Calculations on Al on the Ge site (site 2 of 3) in Ba1 Ge3 Sr1 (space group C2/c) (1-in-18 replacement) with DFT-PBEsol yield a substitution energy of -0.01 eV.
Calculations on a Ni5 Pd1(10-10) slab (space group P-62m) (3.8 Å thick layer) with hybrid DFT (HSE06) (remark: doubtful: it includes the strain energy of another functional's geometry) yield a surface energy of 1.64 J/m².
Calculations on the (0001) surface of Ag3Zn3In (space group P63/m) (9.3 Å film) with DFT-PBEsol (remark: doubtful) yield a density of states within about 0.2 eV of the Fermi level of 0.387 states/eV per atom.
Calculations on Te on the Se site (next to 1 Se) in LaSe2 (lanthanum diselenide) (space group P21/c) (1-in-16 replacement) with SevenNet-0 (machine-learned potential) yield a substitution energy of 0.48 eV.